Computed values

Calculations on Be2Zn3S2Te3 (R3m) with PBEsol (remark: doubtful) yield an ε∞ (isotropic average) of 7.541 and a n∞ (orientational average) of 2.746. Calculations on monoclinic AgAlSe2O8 (C2/m, monoclinic) with PBEsol yield a ΔEf of -1.08 eV atom⁻¹. With PBEsol, we obtain for Si3Ge2Sn (Imm2) (remark: without LO-TO splitting) an ω_max(Γ) of 451 cm⁻¹. Calculations on monoclinic MgV2O6 (C2/m, monoclinic) (-1.6% biaxial strain in the (010) plane) with PET-OMat-S (machine-learned potential) yield a lowest Γ-point phonon frequency excluding acoustic modes (imaginary reported as negative) of 100.3 cm⁻¹.